| Formula | System | Functional | Remark | Core-level Sb 3d5/2 binding energy (from the vacuum level of the adsorbate-free surface, calibrated to one measured line) [eV] |
|---|---|---|---|---|
| α-cristobalite SiO2(101) with 4.9 Q³ silanols/nm² | Sb atom (in HIOSb; bonded to O and I, and to O of the surface) of the adsorbed product of the step O-SbI2* + H2O → O-SbI(OH)* + HI (earlier: SbI3 binds at O-H and loses I as HI), adsorption density 0.61 nm⁻² | PBEsol ΔSCF on r2SCAN+rVV10 geometries | its lab check passed, but had no case like this; its calibration, in a metal, may not carry over; the product may have lower forms; less sure, as electrons probably drifted into a level that the hole pulls down | 536.73 |